DFT results

With DFT (PBE), we obtain for BaSrCd4Sb4 [P2/m] a volume of 32.4 Å^3/atom.